{"compound": "orthorhombic SnGe7Se7Te", "space_group": "Pmm2", "system": "neutral vacant Se site (site 4 of 5), 32-atom cell, from the pure elements", "method": "optPBE-vdW", "remark": "doubtful: it includes the strain energy of another functional's geometry", "defect formation energy [eV]": 2.2}
{"compound": "Na3Sr2CaSb2Bi", "space_group": "Amm2", "method": "HSE06", "remark": "doubtful: it includes the strain energy of another functional's geometry", "energy of formation [eV/atom]": -0.9}
{"compound": "rhombohedral CsO3Br(11-20) surface", "space_group": "R3m", "system": "16.1 Å film", "method": "HISS+SOC", "remark": "doubtful: it includes the strain energy of another functional's geometry", "surface energy [J/m2]": 0.1}
{"compound": "monoclinic CsRbH2Br3Cl", "space_group": "C2", "method": "HSE06", "density [g/cm³]": 3.095, "mean distance to the nearest neighbour [Å]": 2.138, "lattice constant a [Å]": 9.106, "lattice constant b [Å]": 10.84, "lattice constant c [Å]": 6.993, "β of the conventional cell [°]": 129.6}
{"compound": "orthorhombic rubidium hydrogen sulfide(100) surface", "space_group": "Cmcm", "system": "9.8 Å film", "method": "HSE06", "ionization energy [eV]": 5.1}
{"compound": "monoclinic AgCu9(010) surface", "space_group": "C2/m", "system": "5.4 Å film", "method": "HSE06", "work function [eV]": 4.3}
{"compound": "trigonal Mn3Rh2Pt(10-10) surface", "space_group": "P-3m1", "system": "3.7 Å film", "method": "PBEsol", "net moment [μB/atom]": 2.2}
{"compound": "tetragonal SrAu5Zn(100) surface", "space_group": "I-4m2", "system": "10.7 Å film", "method": "PET-MAD-S 1.6 (machine-learned potential)", "surface energy [J/m2]": 0.9}
{"compound": "Mo2RuCu", "space_group": "P4mm", "method": "LDA", "remark": "doubtful: it includes the strain energy of another functional's geometry", "energy of formation [eV/atom]": 0.2}
{"compound": "cubic Pd6BBi2(111) surface", "space_group": "Fm-3m", "system": "19.3 Å film", "method": "PBEsol", "work function [eV]": 4.6}
{"compound": "Nb8Ni", "space_group": "I4/mmm", "system": "(110) surface, 20.3 Å film", "method": "r²SCAN+rVV10", "work function [eV]": 4.8}
{"compound": "orthorhombic La2Ni2Ga", "space_group": "Cmmm", "method": "r²SCAN+SOC", "volume [Å³/atom]": 22}
{"compound": "KAg3ZrSe3S", "space_group": "R3m", "method": "PBEsol", "mean electronic relative permittivity": 5.611, "long-wavelength refractive index (mean over directions)": 2.369}
{"compound": "SrB2C2", "system": "(100) thin film, about 8 Å thick ({110} on the underlying tetragonal axes), with P for the outermost B", "method": "r2SCAN", "work function [eV]": 4.7}
{"compound": "orthorhombic Ag2SiTe3(010) surface", "space_group": "Cmc2_1", "system": "11.4 Å film", "method": "HSE06", "calculated smallest direct gap [eV]": 1.597}
{"compound": "monoclinic lanthanum niobate(010) surface", "space_group": "P2/c", "system": "17.0 Å film", "method": "HSE06", "surface energy [J/m2]": 1.0}